B2GP-PLYP-D3(BJ)//ωB97X-D3(BJ) gives gaseous c-C4H8 (name: cyclobutane) a vertical ionization energy of 10.89 eV and an adiabatic ionization potential of 9.61 eV.